DFT results

[PBEsol] Au4In4Bi3Sb (gold indium bismuth antimonide) (Cm), neutral native indium interstitial, 36-atom supercell, elemental reference states: formation energy = 1.12 eV
[HSE06] Pt-Cu compound Pt2Cu (Cmcm), (001) slab, t_film = 3.9 Å (remark: doubtful: it includes the strain energy of another functional's geometry): surface energy = 2.00 J/m²
[mBEEF] 6H-BaRuO3 (P6_3/mmc), lanthanum at the barium position (site 1 of 2), substitution level 1/6 (remark: doubtful: it includes the strain energy of another functional's geometry): substitution energy = -1.62 eV
[HSE06+D3(BJ)] InSb3S6 (Cmc2_1): calculated widest gap near the Fermi level = 2.002 eV, calculated gap between filled and empty levels = 2.002 eV
[LDA] InGa4AlAs3N3 (P1) (remark: doubtful: it includes the strain energy of another functional's geometry): energy of mixing from InGa4AlN6 and InGa4AlAs6 in the P3 structure = 175.8 meV/atom
[EAM (force field)] Co-Pt-Cu compound Co2Pt2Cu (Imm2): volume = 12.6 Å³ per atom
[PET-OMat-S (machine-learned potential)] CaRu6P4 (calcium ruthenium phosphide) (P-6m2), neutral phosphorus vacancy (6-fold site), 33-atom supercell, elemental reference states: formation energy = 4.34 eV
[PBEsol] Sc4AsTe3 (I4/mmm), phosphorus at the tellurium position (site 1 of 2), substitution level 1/12: density of states within about 0.4 eV of the Fermi level = 0.551 states/eV per atom
[PBEsol] CaGa2Al2 (P4/nmm): formation energy = -0.30 eV per atom
[PBEsol] Ag2CuInS4 (silver copper indium sulfide) (I-4), (100) slab, t_film = 8.4 Å: density of states within about 0.2 eV of the Fermi level = 0.367 states/eV per atom
[HSE06] Pd-Au-Ag compound Pd6Au2Ag (C2/m): density of states within about 0.2 eV of the Fermi level = 0.601 states/eV per atom
[GAM] Mg2MnO3 (magnesium manganese oxide) (C2/m), indium at the magnesium position, substitution level 1/8 (remark: doubtful): net spin moment of the cell = 0.019 μB, largest spin moment on one atom = 4.389 μB
[r²SCAN] MgCd3Se2Te2 (Amm2), Cl substituting for Se, 1 in 8: lattice constant a = 4.527 Å, lattice constant b = 8.987 Å, lattice constant c = 12.53 Å, mean distance from the doped site to its 4 nearest neighbours = 2.847 Å, change in volume per atom = 1.386 %
[r²SCAN] Ba4InO (I41/a), (001) surface, 13.5 Å film: mean distance to the nearest neighbour = 2.705 Å, distance between the film's outermost nuclei = 12.05 Å, shortest distance between two atoms = 2.483 Å
[r²SCAN] In2Al3PAs4 (Cm), (010) surface, 8.2 Å film: electron affinity = 3.97 eV
[PBEsol] Pt4AgZn5 (P4/mmm): density of states within about 0.4 eV of the Fermi level = 0.242 states/eV per atom